DFT results

[CAM-B3LYP] CdMgO2 (R3m), external pressure of 4 GPa: calculated smallest direct gap = 5.267 eV
[SevenNet-0 (machine-learned potential)] BiZnSrNa (F-43m): formation energy = -0.42 eV/atom
[HSE06] In2Ni2Sb (P-3m1), at the lattice parameters of Au2In2Sb: calculated band gap = 0.00 eV
[r2SCAN] AlRu3Mo4 (P4/mmm), at the lattice parameters of Ta4Ru3Al: density of states within about 0.2 eV of the Fermi level = 0.943 states/eV per atom
[r2SCAN] LaNa2AgI6 (R3): formation energy = -1.47 eV/atom
[PET-OMAD-S+D3(BJ) (machine-learned potential)] Ba2Ca4P2SbAs (I4mm): highest zone-centre vibration of the computed cell = 338.1 cm⁻¹, energy of mixing from BaCa2PSb and BaCa2PAs in the P4mm structure = 3.025 meV/atom
[PBEsol+D3] AlGaCd2 (C2/m) (remark: doubtful: it includes the strain energy of another functional's geometry): formation energy = 0.05 eV/atom
[r2SCAN] Sn4Cu3 (C2/m): volume = 20.0 Å³/atom